Calculated properties

* hydroxylated wurtzite ZnO(0001) (5.6 bridging OH/nm²), band of the bend of OH bonded to Zn (one mode per cell) at the reacting site after the step O-H* + HfCl4 → O-HfCl3* + HCl, lateral cell size 1.1 nm²: rev-vdW-DF2 (remark: not checked against measurements; the slab has an unscreened polarization field; the product may have lower forms) infrared band strength per cell for out-of-plane polarisation 6.4 km/mol